First-principles data

Calculations on the reaction Si-H* + Al2Me6 → Si-Al2Me5* + CH4 (ligand exchange on a hydrogen-ended surface) on Si(100)-(2×1):H (one H per dimer atom) (1.18 nm² cell) with HSE06-D3(BJ)//r2SCAN+rVV10 (remark: not checked against measurements) yield a forward barrier from the adsorbed state of 1.58 eV, a barrier height measured from the separated reactants of 0.93 eV, a reverse barrier height measured from the adsorbed product state of 2.21 eV and an overall barrier for reaction and desorption, taken as the largest uphill energy difference from any earlier to any later state of 1.58 eV.
Calculations on the intermediate in the aqueous cleavage of the Si-C bond of Si(OH)3-CH3 (a cluster model of a low-k organosilicate) by OH⁻ (6 further explicit waters, etchant at 1 mol/L, associative path; at this point: adduct) with B3LYP-D4/C-PCM yield a silicon–carbon separation along the bond to the leaving group of 1.888 Å.
With r2SCAN+rVV10, we obtain for a neutral Ca atom on Ga's site in GaN (000-1) surface, 2×2, Ga adatoms, otherwise adsorbate-free (1.05 nm² cell) (remark: this method missed its lab check; the polar slab has an unscreened field) a L6-to-adatom-site segregation energy, negative if favourable of -4.56 eV, a segregation energy from the 6th to the 2nd atomic layer, negative if favorable of -2.87 eV and an E_seg(6→4), negative = favourable of -0.31 eV.
With r2SCAN on HSE06 geometries, we obtain for the Re_Ti defect in tetragonal TiSrO3 (charge +1, spin 1, about C1 symmetry, nucleus: O with 1 Ti at 1.97 Å, 1 Re at 1.98 Å and 2 Sr at 2.72 to 2.73 Å, 1.98 Å from the atom with the most spin) (remark: some of the distortion may be the host's own) a ¹⁷O quadrupole coupling constant of -3.17 MHz and a Voronoi atomic spin population ρ of 0.105 electrons.
Calculations on Si2N2O (space group Cmc2_1, orthorhombic) (sinoite structure, axes c < b < a, in tension along [010], other stresses relaxed) with HSE06 on r2SCAN geometries (remark: the same calculation in r2SCAN missed its lab check) yield an ideal tensile strength estimated at the r2SCAN peak strain of 54.5 GPa.
With HSE06 on r2SCAN geometries, we obtain for amorphous Sc2O3 with one added Mo atom (charge +4, Fermi level at mid-gap, mean over cells' lowest sites) (remark: not checked against measurements; a learned potential made the glass) a solution energy relative to an isolated Mo atom of -6.53 eV.
Calculations on Al(CH3)Cl adsorbed on Al-terminated Al3Ta(110) precovered with 9.3 C per nm² (1.4 nm² cell) with RPBE//rev-vdW-DF2 (remark: the same calculation in rev-vdW-DF2 missed its lab check on clean surfaces; the surface itself rearranges; the layer rearranges into a higher form than its reference, and a lower one may exist; an adsorbed state may be short-lived; the layer has a lower arrangement that the search missed; the search may have missed a lower arrangement of the layer; may include a further rebuilding of the surface) yield an E_f (vs. Al(s), CH4(g), HCl(g), H2(g)) of -1.76 eV.
With HISS + one-dimensional multiphonon theory with HSE06 coupling, we obtain for a H_i-W_Hf pair in ZrHfO4 (space group Pc, monoclinic) (net spin 1 μB at charge +2 and 2 μB at charge +1, in a metastable form at charge +2) (remark: the pair isn't bound at some charges; other routes probably dominate; such values missed their lab check badly, and real capture can be far faster) a direct multiphonon-emission cross section for conduction-band electron capture at room temperature, q = +2 of 9.2e-24 cm².
Calculations on randomly placed Pd atoms on Ni sites in NiAl (space group Pm-3m) (6.1 per 100 lattice sites, or 12% of the Ni sites, atoms at rest, averaged over directions) with r2SCAN + Kubo-Greenwood on PBEsol geometries (remark: may be somewhat high, as the method gives the perfect crystal a resistivity too) yield a residual electrical resistivity of 1.8 micro-ohm cm and a ρ_res/c (c = defect concentration) of 0.29 μΩ cm per % of sites.
Calculations on a suspended 0.82 nm diameter [10-10]-oriented nanowire of Ta2N (space group P-3m1, trigonal) (21 atoms per repeat, as Ta14N7) with DFT-r2SCAN (remark: this method missed its lab check on elements' work functions; magnetic here, unlike the bulk, perhaps spuriously) yield a work function of 3.85 eV.
With rev-vdW-DF2, we obtain for the C_Se–V_Se complex with the vacancy across the layer in free-standing monolayer 2H-MoSe2 (remark: such values missed their lab check) a (−/2−) defect level above the top of the valence band of 2.21 eV, a (−/2−) defect level below the bottom of the conduction band of -0.71 eV and a vacuum-aligned ε(-1/-2) of -3.33 eV.
With r2SCAN with semicore states, we obtain for an O atom (bonded to 2 Ga and 1 Zn at 1.82 to 1.94 Å) in a-InGaZnO (In:Ga:Zn = 1:4:1) (defect-free, quenched sample 6) (remark: such values missed their lab check; a learned potential made the glass) an electric quadrupole coupling constant C_Q of the O-17 nucleus of 5.52 MHz.
Calculations on a surface O atom (bonded to H and Al, and to Zr of the adsorbate; donating an H bond to O; level with the adsorbate-free surface's top heavy atom; one of 3 alike) beside intact adsorbed ZrCl4 on AlN(0001) with 75% OH and 25% H2O on the top-layer Al sites (coverage 1.00 per nm²) with PBEsol ΔSCF on r2SCAN+rVV10 geometries (remark: its lab check passed, but had no case like this; the slab has an unscreened polarization field; the surface is metastable, as it has a lower form; partly dissociated, with a bond stretched by over 18%; the slab's own field lowers the top's lines by roughly 0.55 eV against the substrate's; a bond of the surface opens) yield a binding energy Eb of the oxygen 1s level with respect to the vacuum level of the surface without adsorbates (calibrated to one measured line) of 536.41 eV.
Calculations on the reaction RhCl(PF3)2* → RhCl(PF3)* + PF3* on Rh(211) precovered with 7.3 CO per nm² (1.78 nm² cell) with harmonic transition-state theory on optB88-vdW//rev-vdW-DF2 (remark: the same calculation in rev-vdW-DF2 missed its lab check on clean surfaces' barriers; may be too fast, as any rise to the separated fragments isn't counted) yield a log10(reaction probability per collision from the gas) at 300 °C, site blocking by the layer ignored of 0.0.
Calculations on a C vacancy near the interface of nitrided SiO2 on the polar faces of 4H-SiC (6.4 Å into the 4H-SiC from interface 1, the Si face, (0001), of 4H-SiC against nitrided SiO2, at a site bonded to 4 Si) with DFT-HSE06 (remark: one site in one model; this method missed its lab check) yield a defect level (+2/+1) above EV of 4H-SiC of 1.44 eV, an E_CBM − ε(+2/+1) in 4H-SiC of 1.69 eV, a (+2/+1) charge transition level above the VBM of amorphous SiO2 of 3.93 eV, an EC − Et (+2/+1, a-SiO2) of 3.55 eV, a defect level (+1/0) above EV of 4H-SiC of 1.51 eV and an E_CBM − ε(+1/0) in 4H-SiC of 1.63 eV.
With optB86b-vdW on r2SCAN geometries, we obtain for the Ti_Hf defect in HfB2 (space group P6/mmm, hexagonal) (rich limits set by the pure elements or spontaneous vacancies, ignoring other compounds) (remark: not checked against measurements; may not be converged with the cell's size) a defect formation energy of dissolved Ti, Hf-rich chemical potentials, bulk Ti reference of 0.10 eV and a defect formation energy of dissolved Ti, B-rich chemical potentials, bulk Ti reference of -3.02 eV.
Calculations on a Ga atom (with a share of the trapped electrons; neighbours O at 1.91, 1.93 and 1.96 Å; nearest metal Zn at 2.55 Å; 1.65 Å from the defect) at an O vacancy with one H 2.5 Å away (charge -1; as H on metal; the missing O was bonded to 1 Ga and 2 Zn; the metals nearest to the vacant site are Zn at 1.3 Å, Ga at 1.7 Å, Ga at 2.8 Å, Zn at 2.9 Å and Zn at 3.4 Å) in a-InGaZnO (In:Ga:Zn = 1:3:6) with DFT-r2SCAN (remark: a learned potential made the glass; metals trap two of the electrons, and in HSE06 such forms are almost never as stable as charge +1) yield an additional s electron count in the atom's sphere compared with its defect-free value of 0.11.
With rev-vdW-DF2, we obtain for the band of the Si-O stretch of OH bonded to Si (mixed with the bend of OH bonded to Si; motion of the slab's own bonds; the higher in wavenumber of 2 such; one mode per cell) at the reacting site before the step O-SiMe3* + ZrCp(NMe2)3 → O-Zr(C5H5)(NMe2)2* + SiMe3(NMe2) (earlier: SiMe3(NMe2) binds at O-H and loses NMe2 as HNMe2) on OH-terminated α-cristobalite SiO2(101) with 4.9 single Si-OH groups per nm² (1.6 nm² cell) (remark: not checked against measurements) an infrared band strength per cell for out-of-plane polarisation of 0.5 km/mol.
Calculations on cerium-doped wurtzite ZnO (4.17% of the cation sites) with 4.17% compensating cation vacancies (stress-free, one quasi-random Zn44Ce2O48 cell, lowest unconstrained path found for polarization reversal in 48 formula units) with HSE06 on r2SCAN+rVV10 geometries (remark: not checked against measurements) yield a ΔEsw (switching barrier) of 48.4 meV per formula unit.
With ωB97M-V/C-PCM//B3LYP-D4 with no outer waters, we obtain for the complexation equilibrium [Sn(CH3N5)(OH)(H2O)2]⁺ + CH2N5⁻ ⇄ [Sn(CH2N5)(CH3N5)(OH)] + 2 H2O in water (ligand, in any protonation state: 5-aminotetrazolate) (remark: the same calculation in ωB97M-V/SMD missed its lab check) a log10 K_assoc at T = 25 °C of 6.7.
With PW6B95-D3(BJ)//ωB97X-D3(BJ), we obtain for the gas-phase protolysis Ru(CH3)Cp(CO)2 + HI → Ru(CH3)I(CO)2 + CpH (remark: the same calculation in ωB97M-V missed its lab check on activation energies) an enthalpy of the singlet transition state relative to the separated reactants at 298 K of 105.7 kJ mol⁻¹.
Calculations on a Va_O-Y_Hf pair in hafnon (HfSiO4) (charge 0, spin 1/2, about Cs symmetry, nucleus: Hf with 8 O at 2.09 to 2.27 Å, 3.64 Å from the atom with the most spin) with r2SCAN on HSE06 geometries (remark: this charge is never the stable one) yield a Voronoi atomic spin population ρ of 0.010 electrons.
Calculations on the etch step (*N)SiF3 + HF(g) + HF(g) → *NH + HF(g) + SiF4(g) (HF breaking the last Si-N back bond, with a second HF as the proton's relay; once the site has reacted with 2 HF) on non-crystalline Si3N4 with surface concentrations [NH2] = 4.3 nm⁻² and [NH] = 4.3 nm⁻² (at the Si that starts bonded to F at 1.57, F at 1.58, F at 1.59 and N at 1.68 Å, whose 1.68 Å bond breaks, 1.16 nm² cell) with rev-vdW-DF2//r2SCAN+rVV10 (remark: not checked against measurements; its edge-sharing tetrahedra may be unusually reactive; one patch of a glass that a learned potential made; one site of one small amorphous model; the by-product is still bonded; the reference surface relaxed to a lower form; the surface is metastable, as it has a lower form) yield an E(adsorbed products) − E(separated reactants) of -1.17 eV.
Calculations on a freestanding (211)-oriented antipolar Pbca ZrO2 thin film with a thickness of 5 cation layers (indexed on a 10.1 × 5.3 × 5.1 Å cell, with 4 × (O replaced by 2 F) on each face per 91 Å² cell) with one-shot HSE06 on r2SCAN+rVV10 orbitals and geometries (remark: not checked against measurements; the k-mesh can miss a band edge) yield a bulk-referenced electron affinity (average of the two surfaces) of 3.48 eV.